Relaxed structures from a DFT study of one H2 molecule in amorphous GeSe2

They can include metastable forms, forms that only their symmetry keeps from distorting, and reference structures, such as a clean host or a free molecule. Many lattices were held, and may come from another functional. Learned potentials proposed many of the starting structures, and made any amorphous part.

A cell of the film with one added H2 (34 Ge, 2 H and 68 Se atoms), relaxed in r2SCAN+rVV10:
104
Lattice="14.4688 0.1733 -0.3084 0.1747 14.6776 0.3222 -0.3135 0.3205 15.156" pbc="T T T"
Ge 10.16 3.815 0.058
Ge 1.516 3.177 0.353
Se 0.763 5.443 0.527
Se 11.505 8.973 0.519
Se 4.132 7.496 0.603
Ge 2.446 9.139 0.625
Se 6.358 12.455 0.559
Se 12.208 4.762 0.827
Ge 14.426 0.829 0.869
Ge 4.846 14.374 0.949
Ge 6.864 2.904 1.222
Se 10.294 13.063 1.526
Se 8.172 9.887 1.551
Se 12.231 1.384 1.655
Se 0.501 12.976 1.712
Se 6.088 5.081 1.914
Se 9.139 2.86 1.963
Se 5.713 1.14 2.253
Se 1.55 1.943 2.39
Ge 10.144 8.691 2.455
Se 1.36 9.488 2.709
Ge 5.641 11.948 2.741
Se 9.406 6.511 2.871
Se 3.761 13.323 2.901
Ge 11.581 5.558 2.955
Ge 9.11 11.663 3.015
Se 5.239 9.607 3.059
Se 13.307 7.154 3.214
Ge 11.578 14.216 3.174
Ge 3.178 9.657 4.212
Ge 6.133 4.628 4.25
Se 10.477 10.151 4.283
Se 7.364 12.526 4.325
Se 9.886 0.316 4.497
Se 13.115 13.073 4.566
Se 11.543 3.972 4.722
Se 7.311 2.638 4.805
Se 3.951 4.028 5.044
Se 2.573 11.599 5.435
Se 7.026 6.451 5.623
Ge 13.278 7.617 5.555
Se 3.42 7.796 5.636
Se 14.284 9.761 5.558
Ge 5.279 2.323 6.014
Ge 11.608 13.884 6.247
Se 4.654 14.783 6.205
Ge 10.595 5.351 6.429
Se 11.083 7.65 6.438
Ge 1.526 8.33 6.971
Se 8.296 5.232 7.12
Se 10.472 11.929 7.081
Se 0.321 6.307 7.328
Se 12.466 0.676 7.396
Ge 3.105 11.393 7.74
Ge 3.226 0.248 7.907
Se 2.093 2.341 7.932
Se 5.484 11.591 7.865
Ge 10.377 1.922 7.961
Se 5.973 2.806 8.217
Se 11.766 4.169 8.201
Se 1.715 13.254 8.29
Se 2.232 9.508 8.915
Se 3.744 5.854 8.988
Se 12.841 9.371 9.025
Ge 3.869 3.477 9.059
Ge 9.754 12.382 9.293
Se 8.086 14.058 9.644
Ge 5.981 12.892 9.794
Se 8.823 10.28 9.853
Se 9.816 7.035 10.164
Se 10.849 1.378 10.33
Se 4.476 14.62 10.338
Ge 11.105 5.074 10.433
Se 11.682 12.992 10.547
Ge 11.929 7.972 10.707
Ge 12.829 10.952 10.787
Se 7.725 3.743 10.876
Se 13.127 6.001 11.256
Se 3.702 3.165 11.404
Ge 3.72 5.536 11.362
Ge 9.951 3.177 11.495
Se 0.525 11.608 11.609
Se 5.72 11.69 11.823
Ge 7.914 10.879 11.969
Se 2.033 6.889 12.3
Se 11.851 9.565 12.46
Se 5.533 6.422 12.653
Ge 7.138 4.717 12.956
H 11.405 14.237 13.075
Se 7.865 8.899 13.273
Se 9.283 12.213 13.431
Se 10.483 2.457 13.678
H 11.16 14.585 13.687
Ge 0.531 11.229 13.94
Se 3.227 0.662 13.994
Se 6.497 2.747 14.064
Se 8.848 5.935 14.073
Se -0.231 2.085 14.239
Se 0.189 8.916 14.507
Se 3.336 3.963 14.585
Ge 2.503 6.202 14.57
Ge 9.252 10.214 14.657
Se 2.737 11.514 14.725
Se 13.335 12.71 14.788

A cell of the film with one added H2 (34 Ge, 2 H and 68 Se atoms), relaxed in r2SCAN+rVV10:
104
Lattice="14.4688 0.1733 -0.3084 0.1747 14.6776 0.3222 -0.3135 0.3205 15.156" pbc="T T T"
Ge 10.219 3.693 0.076
Ge 1.525 3.259 0.34
Se 0.767 5.53 0.469
Se 4.171 7.565 0.547
Se 11.637 9.004 0.611
Ge 2.492 9.223 0.611
Se 6.404 12.492 0.566
Se 12.247 4.707 0.849
Ge 14.407 0.928 0.873
Ge 4.858 14.388 0.961
Ge 6.868 2.926 1.26
Se 8.265 9.928 1.565
Se 0.36 13.046 1.622
Se 10.383 13.073 1.579
Se 12.271 1.469 1.824
Se 9.144 2.836 1.998
Se 6.106 5.098 1.975
Se 5.705 1.158 2.276
Se 1.572 2.014 2.37
Ge 10.212 8.703 2.5
Se 1.429 9.508 2.714
Ge 5.691 11.968 2.748
Se 9.44 6.517 2.839
Se 3.777 13.299 2.893
Ge 11.599 5.531 2.967
Se 5.32 9.619 3.064
Ge 9.176 11.685 3.064
Se 13.343 7.112 3.225
Ge 11.667 14.211 3.23
Ge 3.253 9.641 4.211
Ge 6.194 4.614 4.304
Se 7.41 12.572 4.333
Se 10.489 10.143 4.358
Se 9.981 0.239 4.601
Se 13.254 13.07 4.569
Se 11.555 3.947 4.747
Se 7.383 2.618 4.827
Se 4.021 3.999 5.11
Se 2.639 11.567 5.455
Ge 13.324 7.574 5.566
Se 3.48 7.759 5.613
Se 14.334 9.716 5.561
Se 7.098 6.431 5.671
Ge 5.359 2.284 6.046
Se 4.728 14.747 6.218
Ge 11.785 13.852 6.292
Ge 10.639 5.312 6.482
Se 11.132 7.61 6.459
Ge 1.587 8.285 6.955
Se 10.804 11.827 7.135
Se 8.347 5.208 7.185
Se 0.384 6.262 7.322
Se 12.621 0.653 7.448
Ge 3.175 11.342 7.755
Se 5.555 11.505 7.879
Ge 10.505 1.84 8.031
Se 2.177 2.287 7.983
Se 6.056 2.751 8.253
Se 11.817 4.132 8.259
Se 1.805 13.211 8.326
Ge 3.495 14.878 8.254
Se 2.29 9.449 8.908
Se 3.834 5.818 8.971
Se 12.901 9.307 9.044
Ge 3.954 3.442 9.087
Ge 9.886 12.332 9.26
Se 8.188 14.007 9.364
Ge 6.111 12.846 9.761
Se 8.954 10.246 9.873
Se 9.89 6.979 10.231
Se 4.609 14.563 10.339
Se 11.001 1.32 10.404
Ge 11.171 5.015 10.517
Se 11.728 12.959 10.625
Ge 12.01 7.921 10.749
Ge 12.896 10.913 10.785
Se 7.81 3.639 10.907
Se 13.204 5.947 11.305
Se 3.777 3.175 11.436
Ge 3.817 5.547 11.352
Se 0.614 11.554 11.539
Ge 10.033 3.083 11.561
Se 5.935 11.737 11.852
Ge 8.116 10.889 12.005
Se 2.114 6.915 12.242
H 7.78 14.84 12.262
Se 11.934 9.536 12.478
Se 5.654 6.426 12.619
Ge 7.21 4.675 12.955
H 7.646 14.957 12.988
Se 8.038 8.916 13.318
Se 9.494 12.225 13.473
Se 10.482 2.269 13.733
Ge 0.581 11.322 13.883
Se 3.232 0.684 14.013
Se 6.478 2.763 14.107
Se 8.973 5.83 14.05
Se -0.248 2.175 14.241
Ge 2.524 6.275 14.536
Se 0.22 9.029 14.514
Se 13.363 12.954 14.512
Se 3.355 4.038 14.598
Ge 9.408 10.241 14.712
Se 2.764 11.615 14.73

A cell of the film with one added H2 (34 Ge, 2 H and 68 Se atoms), relaxed in r2SCAN+rVV10:
104
Lattice="14.2692 0.4928 0.2556 0.4714 14.204 0.0246 0.2429 0.0458 15.202" pbc="T T T"
Se 12.261 1.994 0.223
Ge 5.176 4.422 0.288
Se 6.736 6.177 0.327
Se 2.995 5.295 0.421
Se 10.646 5.408 0.413
Ge 3.226 9.086 0.813
Se 5.479 10.177 0.774
Se 1.722 11.299 0.872
Se 9.362 11.563 0.916
Ge 3.504 13.134 0.945
Se 1.546 0.8 1.465
Se 12.191 9.241 1.683
Ge 10.588 13.472 1.684
Ge 7.955 2.555 1.835
Se 8.835 7.984 2.237
Se 5.56 3.005 2.279
Ge 10.1 9.966 2.488
Se 0.525 6.472 2.645
Se 8.228 0.4 2.716
Ge 4.956 10.681 2.973
Se 12.572 13.328 3.033
Se 8.808 4.325 3.183
Se 4.318 12.961 3.207
Se 3.241 9.105 3.349
Se 5.323 6.823 3.519
Ge 13.092 8.399 3.706
Ge 6.526 4.729 3.9
Ge 7.252 8.194 3.977
Se 3.094 4.539 4.302
Se 6.79 10.449 4.489
Ge 0.949 5.372 4.719
Se 10.014 10.88 4.666
Ge 12.221 11.667 4.731
Se 14.103 10.252 4.769
Se 11.057 1.425 5.087
Se 11.412 7.446 5.099
Se 0.945 13.665 5.346
Se 13.527 4.291 5.504
Se 6.238 3.459 5.9
Se 8.184 7.191 5.955
Se 4.303 11.993 6.413
Se 10.224 3.152 6.482
Ge 3.94 3.909 6.459
Ge 12.821 6.281 6.631
Se 0.684 6.85 6.558
Se 4.512 8.188 6.556
Ge 13.094 14.549 6.611
Se 2.412 2.142 6.76
Se 12.122 12.403 6.988
Ge 2.1 12.497 7.091
Se 5.514 0.662 7.532
Ge 6.714 8.268 7.458
Se 1.437 10.283 7.636
Ge 3.822 10.085 7.774
Se 7.311 10.535 7.944
Se 9.477 14.041 8.26
Se 4.031 5.334 8.36
Ge 10.287 1.837 8.46
Ge 3.415 1.014 8.575
Se 11.549 6.042 8.613
Se 12.604 1.343 8.718
Ge 12.683 9.955 8.779
Se 0.509 3.833 9.043
Se 2.246 13.616 9.193
Ge 7.073 0.654 9.315
Se 6.899 7.399 9.657
Se 10.399 9.863 9.729
Ge 2.678 4.202 9.971
Ge 6.569 9.746 10.078
Se 4.234 10.237 10.102
Se 7.335 2.874 10.157
Ge 13.273 5.873 10.283
Se 13.363 11.822 10.316
Se 9.676 2.96 10.442
Se 14.09 8.133 10.527
Se 3.711 2.156 10.63
Se 6.372 13.209 10.565
Ge 11.307 11.315 11.287
Se 2.834 5.625 11.858
Se 10.072 13.221 12.047
Se 12.33 4.644 12.063
Se 7.606 10.126 12.189
Se 8.844 5.778 12.286
Ge 7.821 12.514 12.318
Se 1.659 9.538 12.454
Se 10.133 7.745 12.768
H 4.782 8.084 12.824
Ge 13.806 9.027 12.776
Se 0.977 13.51 12.97
Se 4.331 11.413 13.102
H 5.359 7.822 13.22
Se 0.879 2.968 13.418
Se 11.849 10.192 13.394
Ge 2.983 4.007 13.633
Se 5.149 2.944 13.708
Ge 11.858 6.354 13.653
Ge 2.066 11.521 13.698
Ge 4.739 13.755 13.754
Se 13.94 7.261 14.332
Se 7.155 13.435 14.358
Ge 8.803 5.047 14.536
Ge 0.545 0.951 14.692
Se 8.478 2.686 14.683
Se 11.718 14.36 14.843

A cell of the film with one added H2 (34 Ge, 2 H and 68 Se atoms), relaxed in r2SCAN+rVV10:
104
Lattice="14.2692 0.4928 0.2556 0.4714 14.204 0.0246 0.2429 0.0458 15.202" pbc="T T T"
Ge 5.157 4.407 0.286
Se 6.708 6.169 0.291
Se 2.97 5.268 0.412
Se 10.625 5.382 0.401
Ge 3.252 9.083 0.817
Se 5.499 10.186 0.776
Se 1.734 11.283 0.871
Se 9.357 11.559 0.912
Ge 3.512 13.124 0.928
Se 1.546 0.782 1.436
H 14.003 4.219 1.706
Se 12.2 9.243 1.685
Ge 10.582 13.473 1.666
Ge 7.948 2.552 1.831
H 13.621 3.852 2.234
Se 8.84 7.989 2.227
Se 5.555 3.007 2.285
Ge 10.107 9.97 2.484
Se 8.225 0.397 2.707
Se 0.587 6.568 2.681
Ge 4.973 10.699 2.971
Se 12.569 13.351 3.014
Se 8.807 4.326 3.17
Se 4.329 12.977 3.192
Se 3.26 9.121 3.353
Se 5.329 6.837 3.512
Ge 13.114 8.452 3.723
Ge 6.53 4.74 3.895
Ge 7.259 8.205 3.966
Se 3.095 4.551 4.3
Se 6.806 10.461 4.487
Ge 0.967 5.421 4.734
Se 10.023 10.895 4.66
Ge 12.223 11.703 4.724
Se 14.125 10.317 4.752
Se 11.077 1.449 5.079
Se 11.44 7.506 5.128
Se 0.957 13.678 5.341
Se 13.539 4.338 5.498
Se 6.248 3.481 5.903
Se 8.196 7.197 5.94
Se 4.312 11.994 6.405
Se 10.236 3.166 6.481
Ge 3.948 3.926 6.455
Se 4.518 8.189 6.532
Ge 12.835 6.312 6.648
Se 0.7 6.872 6.595
Ge 13.109 14.569 6.607
Se 2.428 2.151 6.746
Se 12.128 12.427 6.985
Ge 2.111 12.506 7.085
Ge 6.717 8.262 7.443
Se 5.526 0.659 7.519
Se 1.444 10.292 7.623
Ge 3.827 10.082 7.758
Se 7.308 10.527 7.944
Se 9.486 14.041 8.248
Se 4.021 5.358 8.352
Ge 10.291 1.839 8.453
Ge 3.429 1.022 8.56
Se 11.559 6.034 8.62
Se 12.612 1.357 8.716
Ge 12.701 9.966 8.775
Se 0.524 3.814 9.057
Se 2.257 13.628 9.184
Ge 7.079 0.643 9.307
Se 6.895 7.382 9.638
Se 10.414 9.85 9.713
Ge 2.695 4.207 9.969
Ge 6.555 9.725 10.068
Se 4.22 10.215 10.089
Se 7.333 2.858 10.165
Ge 13.285 5.86 10.284
Se 13.376 11.816 10.328
Se 9.677 2.953 10.439
Se 14.118 8.112 10.529
Se 6.374 13.189 10.545
Se 3.746 2.164 10.612
Ge 11.314 11.293 11.282
Se 2.865 5.617 11.867
Se 10.065 13.191 12.032
Se 12.325 4.623 12.051
Se 7.59 10.093 12.181
Se 8.842 5.758 12.268
Ge 7.814 12.485 12.303
Se 1.671 9.485 12.49
Se 10.129 7.724 12.754
Ge 13.81 8.993 12.779
Se 0.977 13.474 12.952
Se 4.331 11.38 13.091
Se 0.876 2.938 13.379
Se 11.851 10.165 13.387
Ge 2.975 3.977 13.624
Ge 11.845 6.326 13.645
Se 5.136 2.906 13.723
Ge 2.069 11.492 13.697
Ge 4.742 13.725 13.731
Se 13.925 7.227 14.337
Se 7.156 13.416 14.338
Ge 8.781 5.032 14.518
Ge 0.538 0.925 14.665
Se 8.459 2.671 14.678
Se 11.703 14.332 14.81
Se 12.49 2.008 15.386

A cell of the film with one added H2 (34 Ge, 2 H and 68 Se atoms), relaxed in r2SCAN+rVV10:
104
Lattice="14.2692 0.4928 0.2556 0.4714 14.204 0.0246 0.2429 0.0458 15.202" pbc="T T T"
Ge 5.167 4.404 0.284
Se 6.71 6.173 0.296
Se 2.981 5.265 0.42
Se 10.63 5.399 0.406
Ge 3.257 9.071 0.819
Se 5.501 10.181 0.788
Se 1.736 11.268 0.886
Se 9.364 11.561 0.911
Ge 3.512 13.115 0.942
Se 1.55 0.778 1.456
Se 12.188 9.238 1.678
Ge 10.589 13.471 1.673
Ge 7.957 2.554 1.828
Se 8.832 7.987 2.239
Se 5.564 3.001 2.279
Ge 10.101 9.967 2.489
Se 0.523 6.468 2.646
Se 8.229 0.398 2.706
Ge 4.969 10.687 2.982
Se 12.58 13.332 3.015
Se 8.811 4.328 3.17
Se 4.327 12.965 3.205
Se 3.258 9.104 3.355
Se 5.323 6.83 3.521
Ge 13.09 8.399 3.701
Ge 6.53 4.733 3.895
Ge 7.253 8.198 3.982
Se 3.091 4.542 4.298
Se 6.799 10.454 4.499
Ge 0.948 5.377 4.725
Se 10.021 10.895 4.663
Ge 12.231 11.675 4.718
Se 14.104 10.249 4.766
Se 11.061 1.433 5.063
Se 11.411 7.454 5.1
Se 0.962 13.676 5.321
Se 13.525 4.304 5.523
Se 6.245 3.463 5.897
Se 8.183 7.195 5.962
Se 4.304 11.995 6.408
Se 10.215 3.146 6.47
Ge 3.947 3.915 6.453
Se 4.503 8.192 6.548
Ge 12.82 6.299 6.638
Se 0.688 6.861 6.561
Ge 13.111 14.571 6.578
Se 2.427 2.143 6.753
Se 12.15 12.421 6.974
Ge 2.102 12.51 7.078
Se 5.528 0.647 7.528
Ge 6.702 8.266 7.458
Se 1.431 10.299 7.622
Ge 3.814 10.089 7.768
Se 7.292 10.534 7.952
Se 9.497 14.026 8.271
Ge 10.297 1.831 8.448
Se 4.03 5.344 8.353
Ge 3.429 1.016 8.566
Se 11.555 6.048 8.62
Se 12.625 1.364 8.682
Ge 12.687 9.999 8.78
Se 0.518 3.831 9.055
Se 2.246 13.629 9.18
Ge 7.086 0.641 9.314
Se 6.877 7.395 9.656
Se 10.401 9.881 9.726
Ge 2.692 4.205 9.971
Se 7.337 2.872 10.133
Ge 6.54 9.74 10.079
Se 4.206 10.234 10.1
Ge 13.287 5.885 10.281
Se 13.364 11.848 10.338
Se 9.677 2.963 10.425
Se 14.117 8.138 10.524
Se 3.732 2.16 10.62
Se 6.375 13.2 10.566
Ge 11.307 11.316 11.3
H 12.42 0.991 11.702
Se 2.86 5.62 11.867
H 12.086 1.548 12.072
Se 12.332 4.656 12.055
Se 10.056 13.206 12.068
Se 7.581 10.099 12.192
Se 8.847 5.775 12.272
Ge 7.809 12.489 12.326
Se 1.668 9.506 12.476
Se 10.128 7.745 12.765
Ge 13.811 9.01 12.777
Se 0.993 13.47 12.977
Se 4.341 11.371 13.108
Se 0.878 2.942 13.4
Se 11.853 10.179 13.396
Ge 2.979 3.984 13.628
Se 5.14 2.912 13.714
Ge 11.849 6.352 13.653
Ge 2.079 11.489 13.714
Ge 4.739 13.721 13.744
Se 13.933 7.247 14.338
Se 7.15 13.418 14.363
Ge 8.788 5.045 14.521
Ge 0.551 0.927 14.683
Se 8.47 2.684 14.674
Se 11.708 14.363 14.83
Se 12.513 2.028 15.416

A cell of the film with one added H2 (34 Ge, 2 H and 68 Se atoms), relaxed in r2SCAN+rVV10:
104
Lattice="14.2692 0.4928 0.2556 0.4714 14.204 0.0246 0.2429 0.0458 15.202" pbc="T T T"
Ge 5.178 4.422 0.291
Se 6.727 6.185 0.285
Se 2.991 5.283 0.428
Se 10.631 5.409 0.399
Ge 3.242 9.091 0.807
Se 5.48 10.211 0.771
Se 1.713 11.285 0.872
Se 9.368 11.587 0.914
Ge 3.488 13.127 0.939
Se 1.518 0.785 1.452
Se 12.192 9.255 1.677
Ge 10.597 13.491 1.682
Ge 7.972 2.574 1.842
Se 8.828 8.017 2.218
Se 5.578 3.026 2.288
Ge 10.104 9.988 2.485
Se 0.522 6.478 2.636
Se 8.248 0.422 2.729
Ge 4.957 10.709 2.97
Se 12.59 13.332 3.016
Se 8.83 4.349 3.181
Se 4.293 12.978 3.206
Se 3.255 9.114 3.344
Se 5.323 6.852 3.501
Ge 13.093 8.411 3.699
Ge 6.545 4.763 3.895
Ge 7.246 8.231 3.959
Se 3.097 4.553 4.297
Se 6.792 10.484 4.481
Ge 0.946 5.378 4.71
Se 10.022 10.904 4.665
Ge 12.233 11.683 4.725
Se 14.106 10.254 4.772
Se 11.071 1.418 5.084
Se 11.415 7.469 5.102
Se 0.973 13.69 5.339
Se 13.513 4.307 5.493
Se 6.248 3.478 5.889
Se 8.183 7.217 5.924
Se 4.323 12.001 6.427
Se 10.194 3.115 6.483
Ge 3.952 3.93 6.454
Se 4.511 8.195 6.534
Ge 12.823 6.297 6.628
Se 0.693 6.852 6.554
Ge 13.122 14.565 6.604
Se 2.441 2.152 6.757
Se 12.166 12.412 6.986
Ge 2.119 12.52 7.088
Ge 6.71 8.268 7.447
Se 5.55 0.681 7.535
Se 1.432 10.31 7.618
Ge 3.813 10.083 7.762
H 8.092 4.848 7.998
Se 7.299 10.533 7.953
Se 9.499 13.985 8.265
H 8.685 5.09 8.385
Se 4.06 5.346 8.361
Ge 10.286 1.796 8.463
Ge 3.447 1.028 8.572
Se 11.576 6.031 8.62
Se 12.615 1.352 8.713
Ge 12.689 9.96 8.781
Se 0.549 3.832 9.053
Se 2.268 13.638 9.19
Ge 7.093 0.582 9.332
Se 6.888 7.396 9.647
Se 10.398 9.852 9.713
Ge 2.719 4.213 9.979
Ge 6.539 9.731 10.075
Se 4.201 10.205 10.093
Se 7.355 2.734 10.325
Ge 13.305 5.87 10.283
Se 13.354 11.824 10.327
Se 9.707 2.871 10.48
Se 14.116 8.13 10.528
Se 6.354 13.145 10.547
Se 3.752 2.164 10.632
Ge 11.294 11.296 11.284
Se 2.881 5.63 11.873
Se 12.343 4.633 12.048
Se 10.041 13.184 12.059
Se 7.571 10.079 12.194
Se 8.856 5.745 12.254
Ge 7.791 12.47 12.319
Se 1.652 9.521 12.47
Se 10.13 7.721 12.736
Ge 13.802 9.009 12.777
Se 0.955 13.494 12.96
Se 4.312 11.405 13.094
Se 0.886 2.963 13.397
Se 11.835 10.165 13.385
Ge 2.991 3.996 13.638
Ge 11.854 6.338 13.638
Se 5.15 2.922 13.729
Ge 2.05 11.513 13.698
Ge 4.722 13.746 13.747
Se 13.932 7.243 14.331
Se 7.137 13.432 14.341
Ge 8.795 5.041 14.511
Ge 0.535 0.946 14.671
Se 8.476 2.682 14.686
Se 11.712 14.365 14.831
Se 12.495 2.055 15.381

A cell of the film with one added H2 (34 Ge, 2 H and 68 Se atoms), relaxed in r2SCAN+rVV10:
104
Lattice="14.2692 0.4928 0.2556 0.4714 14.204 0.0246 0.2429 0.0458 15.202" pbc="T T T"
Se 12.268 1.943 0.228
Se 6.724 6.152 0.246
Ge 5.182 4.381 0.299
Se 3.001 5.257 0.442
Se 10.654 5.363 0.427
Ge 3.277 9.043 0.823
Se 5.517 10.164 0.778
Se 1.758 11.237 0.879
Se 9.37 11.543 0.931
Ge 3.532 13.082 0.946
Se 1.545 0.716 1.483
Se 12.215 9.225 1.687
Ge 10.599 13.447 1.695
Ge 7.979 2.542 1.853
Se 8.857 7.971 2.212
Se 5.588 2.997 2.31
Ge 10.124 9.945 2.494
Se 8.255 0.388 2.741
Se 0.544 6.446 2.661
Ge 4.993 10.666 2.977
Se 12.597 13.305 3.027
Se 8.836 4.317 3.193
Se 4.356 12.942 3.207
Se 3.28 9.088 3.357
Se 5.355 6.814 3.502
Ge 13.118 8.386 3.712
Ge 6.556 4.729 3.913
Ge 7.283 8.18 3.955
Se 3.115 4.557 4.338
Se 6.831 10.432 4.484
Ge 0.959 5.366 4.748
Se 10.046 10.862 4.675
Ge 12.254 11.648 4.73
Se 14.139 10.237 4.762
Se 11.109 1.391 5.095
Se 11.437 7.452 5.116
Se 1.015 13.644 5.345
Se 13.534 4.289 5.539
Se 6.267 3.503 5.941
Se 8.229 7.174 5.923
Se 4.366 11.961 6.433
Se 10.273 3.104 6.504
Ge 3.963 3.937 6.496
Se 4.562 8.152 6.537
Se 0.695 6.847 6.584
Ge 13.162 14.518 6.606
Ge 12.831 6.282 6.657
Se 2.466 2.138 6.77
Se 12.195 12.371 6.991
Ge 2.162 12.478 7.097
Ge 6.768 8.251 7.43
Se 5.564 0.659 7.534
Se 1.48 10.266 7.628
Ge 3.861 10.04 7.764
Se 7.353 10.517 7.939
Se 9.535 13.968 8.252
Se 4.008 5.361 8.405
Ge 10.346 1.766 8.467
Ge 3.468 1.006 8.583
Se 11.561 6.037 8.638
Se 12.667 1.296 8.72
Ge 12.736 9.915 8.799
Se 0.52 3.789 9.044
Se 2.303 13.601 9.196
Ge 7.131 0.58 9.309
Se 6.981 7.364 9.613
Se 10.447 9.817 9.736
Ge 2.675 4.174 9.996
Ge 6.612 9.697 10.063
Se 4.271 10.154 10.093
Se 7.413 2.79 10.17
Ge 13.298 5.836 10.292
Se 13.407 11.786 10.333
Se 9.751 2.856 10.47
Se 14.148 8.083 10.549
Se 3.758 2.15 10.64
Se 6.406 13.147 10.553
Ge 11.35 11.268 11.298
H 5.588 5.414 11.59
H 6.13 4.909 11.68
Se 2.727 5.563 11.918
Se 12.384 4.604 12.081
Se 10.092 13.16 12.054
Se 7.623 10.053 12.192
Se 8.937 5.737 12.269
Ge 7.842 12.447 12.317
Se 1.702 9.467 12.485
Se 10.202 7.707 12.774
Ge 13.846 8.968 12.801
Se 0.973 13.439 12.984
Se 4.351 11.37 13.09
Se 11.897 10.157 13.408
Se 0.87 2.895 13.458
Ge 2.967 3.933 13.68
Ge 11.901 6.303 13.68
Ge 2.091 11.466 13.705
Se 5.103 2.819 13.798
Ge 4.757 13.707 13.751
Se 7.175 13.393 14.346
Se 13.969 7.221 14.381
Ge 8.822 5.014 14.519
Ge 0.545 0.872 14.712
Se 8.48 2.655 14.697
Se 11.708 14.324 14.846

A cell of the film with one added H2 (34 Ge, 2 H and 68 Se atoms), relaxed in r2SCAN+rVV10:
104
Lattice="14.2692 0.4928 0.2556 0.4714 14.204 0.0246 0.2429 0.0458 15.202" pbc="T T T"
Ge 5.163 4.426 0.311
Se 6.69 6.21 0.334
Se 2.971 5.278 0.428
Se 10.629 5.45 0.432
Ge 3.205 9.086 0.841
Se 5.465 10.163 0.779
Se 1.714 11.309 0.862
Se 9.358 11.608 0.931
Ge 3.492 13.148 0.914
Se 1.535 0.81 1.428
Se 12.183 9.283 1.689
Ge 10.586 13.515 1.698
Ge 7.962 2.605 1.906
Se 8.818 8.03 2.247
Se 5.558 3.039 2.32
Ge 10.093 10.007 2.5
Se 0.518 6.517 2.651
Se 8.239 0.439 2.759
Ge 4.948 10.718 2.966
Se 12.578 13.355 3.033
Se 8.797 4.404 3.221
Se 4.336 13.008 3.164
Se 3.225 9.158 3.373
Se 5.31 6.874 3.55
Ge 13.082 8.442 3.711
Ge 6.51 4.782 3.922
Ge 7.241 8.245 3.994
Se 3.083 4.582 4.296
Se 6.779 10.505 4.488
Ge 0.941 5.418 4.726
Se 10.005 10.924 4.678
Ge 12.212 11.712 4.745
Se 14.085 10.286 4.796
Se 11.064 1.465 5.051
Se 11.403 7.484 5.098
Se 0.918 13.71 5.323
Se 13.518 4.34 5.514
Se 6.236 3.514 5.92
Se 8.182 7.26 5.977
Se 4.254 12.033 6.338
Se 10.21 3.206 6.416
Ge 3.93 3.945 6.45
Ge 12.814 6.33 6.636
Se 0.681 6.892 6.567
Se 4.504 8.243 6.578
Ge 13.08 14.606 6.601
Se 2.399 2.181 6.741
Se 12.112 12.459 7
Ge 2.068 12.537 7.061
Se 5.481 0.62 7.503
Ge 6.706 8.344 7.471
Se 1.429 10.323 7.63
Ge 3.818 10.16 7.763
Se 7.311 10.614 7.939
Se 9.483 14.13 8.296
Ge 10.283 1.939 8.417
Se 4.025 5.363 8.359
Ge 3.397 1.04 8.55
Se 11.536 6.073 8.608
Se 12.595 1.428 8.697
Ge 12.681 10.012 8.77
Se 0.501 3.857 9.052
Se 2.214 13.654 9.161
Ge 7.055 0.793 9.263
Se 7.294 3.13 9.735
Se 6.868 7.492 9.677
Se 10.401 9.881 9.724
Ge 2.674 4.231 9.971
Ge 6.549 9.846 10.072
Se 4.227 10.386 10.089
Se 9.582 3.203 10.289
Ge 13.254 5.89 10.282
Se 13.368 11.841 10.337
Se 14.092 8.136 10.528
Se 3.697 2.175 10.608
Se 6.408 13.367 10.613
Ge 11.317 11.302 11.304
Se 2.874 5.643 11.866
Se 12.293 4.648 12.05
H 8.197 1.476 12.102
Se 10.118 13.214 12.07
Se 7.596 10.195 12.179
Se 8.805 5.788 12.318
Ge 7.843 12.578 12.346
H 7.533 1.352 12.422
Se 1.667 9.517 12.469
Se 10.115 7.751 12.764
Ge 13.812 9.01 12.78
Se 0.976 13.504 12.944
Se 4.333 11.402 13.097
Se 0.885 2.975 13.375
Se 11.854 10.173 13.402
Ge 2.988 4.008 13.627
Se 5.147 2.932 13.74
Ge 11.834 6.355 13.652
Ge 2.065 11.518 13.688
Ge 4.754 13.749 13.737
Se 13.927 7.239 14.331
Se 7.143 13.4 14.42
Ge 8.777 5.084 14.578
Ge 0.541 0.959 14.652
Se 8.488 2.723 14.767
Se 11.71 14.388 14.847
Se 12.508 2.072 15.388
